rock-salt cesium fluoride (Fm-3m), biaxially strained by +0.75% in the (001) plane; HSE06@PBE; calculated min. direct gap 7.697 eV
strontium nitride chloride (Sr2NCl) (P6_3/mmc); GW (G0W0 from PBE); calculated min. direct gap 3.082 eV
K2TlInCl8 (I-4), external pressure of 2 GPa; HSE06; calculated min. direct gap 3.990 eV
SrCd2Br5Cl (Cm); B1WC; calculated min. direct gap 4.264 eV